Computed values

Compound, Case, Method, Remark, Result
the reaction Al(CH3)3* → Al(CH3)2* + CH3* on Al-terminated γ-TiAl(110) precovered with 8.8 Cl per nm², 1.37 nm² cell, rev-vdW-DF2, this method missed its lab check on clean surfaces' barriers; the surface itself rearranges; the layer rearranges into a lower form than its reference; an adsorbed state may be short-lived; the layer has a lower arrangement that the search missed; counts from the reactant's rearranged layer; the search may have missed a lower arrangement of the layer; may include a further rebuilding of the surface; the layer is metastable, activation energy from the adsorbed reactant 0.49 eV
amorphous phase of WO3, "reaction W-O + H2O → W-OH + H-O of one molecule with one W-O bond, TS structure for a 1.83 Å scissile bond chosen as representative, where the attacked tungsten has 6 O ligands and the leaving oxygen binds 2 W at 112° to the bond", r2SCAN+rVV10, "a learned potential made the glass; its cells are open ones, with large voids; the attacked bond doesn't fully break", net Bader charge of the tungsten atom under attack 2.99 e; Bader charge of the leaving oxygen -1.20 e; Bader charge on the O atom of the molecule -1.20 e; partial charge (Bader) on the transferred H 0.66 e
diffusion of the Al self-interstitial along the coincidence interface of IrAl(110) with Ta-terminated WC-type TaN(0001), "9:16 lattice match, 5.9° rotation, strains of -0.4% and -4.2% in TaN", r²SCAN, this method missed its lab check; an idealized interface, "migration barrier in the easiest direction minus the bulk's, plus the segregation energy -2.55 eV"
a free-standing (111) film of 5 cation layers cut from polar orthorhombic (Pca21) Hf0.5Zr0.5O2, "polar axis c, Hf and Zr in alternate planes, with 1 × (O²⁻ added on the positive face and O²⁻ taken off on the negative face) per 45 Å² cell", r2SCAN+rVV10, not checked against measurements; the k-mesh can miss a band edge, ionization energy (IE) of the surface toward which the polarization points 6.16 eV; ionisation energy at the polarisation's negative face 5.89 eV; χ (P⁺ surface) 2.30 eV; calculated energy gap (counting any surface states) 3.86 eV
reaction Cu(P(CH3)3)(acac)* → Cu(P(CH3)3)* + acac* on Al-terminated θ-CuAl2(001) precovered with 10.9 Al per nm², "1.83 nm² cell, acac: acetylacetonate", harmonic transition-state theory on optB88-vdW//rev-vdW-DF2, the same calculation in rev-vdW-DF2 missed its lab check on clean surfaces' barriers; the saddle has no imaginary mode on a rigid slab; an earlier saddle may be higher, log10 of the reactive sticking probability at 300 °C 0.0
Ge-I, "complex formed by S at a substitutional site and In at a substitutional site, lowest formation energy configuration for each q", HSE06, -, "relaxation volume at charge +1, Fermi level at the top of the valence band 11.1 Å3; relaxation volume ΔV_rel of the +1 charge state, Fermi energy at the conduction band edge 19.2 Å3; slope of defect formation energy vs. (001) biaxial tensile strain, charge state +1, Fermi level at VBM -65 meV/%; strain derivative of the defect formation energy for uniaxial stress along [110] (tensile strain positive), charge state +1, EF at the VBM, minimum over defect orientations -36 meV/%; upper limit over orientations of the formation energy vs. tensile strain slope, uniaxial stress along [110], charge +1, Fermi energy at the valence band edge -28 meV/%"
Langmuir–Hinshelwood reaction of Ta(NH)Br3* with H* yielding Ta(NH)Br2* and HBr* on N-terminated epsilon-TaN(10-11), -, rev-vdW-DF2, "this method missed its lab check; the path's real top is probably higher; only an estimate, as no saddle converged", activation barrier with respect to the separately adsorbed reactants 1.86 eV
fluorinated wurtzite ZnO(10-10) with 11.9 F/nm², "ligand transfer F* + SiH2Cl2 → Cl* + SiH2FCl, which hands Cl to a top Zn atom (originally bonded to 4 F and 1 O), 1.34 nm² supercell", RPBE//r2SCAN+rVV10, "r2SCAN+rVV10 missed its lab check on barriers; the surface is metastable, as it has a lower form", "intrinsic activation energy (relative to the adsorbed reactant) 0.63 eV; TS energy relative to separated reactants 1.01 eV; barrier for the reverse step, starting from the adsorbed products 1.44 eV; effective activation energy Ea,eff (largest uphill climb from any state to a later one, desorption included) 1.01 eV"